DFT results

a-GaZnO (Ga:Zn = 1:2), H atom (neighbours Ga at 1.62 Å (which has 3 O), Zn at 1.94 Å (3 O); nearest O at 2.70 and 2.74 Å) at an O vacancy holding one H (charge -1; as H on metal; the missing O was bonded to 1 Ga and 3 Zn; nearest metals Ga at 1.8 Å, Zn at 2.1 Å, Zn at 2.2 Å, Zn at 2.8 Å and Zn at 3.2 Å) / LAK on r²SCAN geometries (remark: such values missed their lab check, which had only other elements; a learned potential made the glass; metals trap two of the electrons, and in HSE06 such forms are almost never as stable as charge +1) / ²H NMR quadrupolar coupling parameter C_Q: 0.073 MHz / asymmetry parameter of the nuclear quadrupole interaction: 0.18
a-GaZnO (Ga:Zn = 1:1), H atom (neighbours Zn at 1.60 Å (which has 3 O), Zn at 1.92 Å (3 O); nearest O at 2.51 and 2.68 Å) at an O vacancy with one H 2.2 Å away (charge -1; as H on metal; the missing O was bonded to 1 Ga and 3 Zn; the metals nearest to the vacant site are Ga at 1.5 Å, Zn at 1.7 Å, Zn at 1.8 Å, Zn at 2.0 Å and Ga at 3.3 Å) / HSE06 on r²SCAN geometries (remark: such values missed their lab check, which had only other elements; a learned potential made the glass; metals trap two of the electrons) / ²H NMR quadrupolar coupling parameter C_Q: 0.050 MHz / asymmetry parameter of the nuclear quadrupole interaction: 0.53
amorphous indium gallium zinc oxide with an atomic ratio of In:Ga:Zn = 1:1:2, H atom (neighbours Zn at 1.63 Å (which has 3 O), In at 1.87 Å (5 O); nearest O at 2.48 and 2.49 Å) at interstitial H (charge -1; as H on metal; nearest metals Zn at 1.6 Å, In at 1.9 Å, Ga at 2.5 Å, Ga at 3.0 Å and Ga at 3.4 Å) / HSE06 on r²SCAN geometries (remark: such values missed their lab check, which had only other elements; a learned potential made the glass; usually not the lowest form at this charge; includes a lasting rearrangement of the glass) / ²H NMR quadrupolar coupling parameter C_Q: 0.074 MHz / asymmetry parameter of the nuclear quadrupole interaction: 0.25
amorphous In-Zn oxide (In:Zn = 5:1), H atom (of a hydroxyl; nearest O at 1.002 and 1.73 Å; its O has In at 2.14 Å (which has 4 O), In at 2.20 Å (5 O), In at 2.58 Å (6 O)) at an O vacancy holding two H (charge +2; as one H on metal and a hydroxyl; the missing O was bonded to 3 In; nearest metals In at 1.9 Å, In at 2.2 Å, In at 2.7 Å, In at 3.1 Å and In at 3.3 Å) / r2SCAN (remark: such values missed their lab check, which had only other elements; a learned potential made the glass) / ²H NMR quadrupolar coupling parameter C_Q: 0.188 MHz / asymmetry parameter of the nuclear quadrupole interaction: 0.03
amorphous In-Zn oxide (In:Zn = 1:5), H atom (of a hydroxyl; nearest O at 0.986 and 1.80 Å; its O has Zn at 2.02 Å (which has 4 O), In at 2.21 Å (6 O), In at 2.42 Å (5 O)) at interstitial H (charge -1; as a hydroxyl; nearest metals Zn at 2.5 Å, Zn at 2.5 Å, Zn at 2.6 Å, Zn at 2.7 Å and In at 2.9 Å) / LAK on r²SCAN geometries (remark: such values missed their lab check, which had only other elements; a learned potential made the glass; it may ionize in a larger cell; metals trap two of the electrons, and in HSE06 such forms are almost never as stable as charge +1; includes a lasting rearrangement of the glass) / ²H NMR quadrupolar coupling parameter C_Q: 0.231 MHz / asymmetry parameter of the nuclear quadrupole interaction: 0.03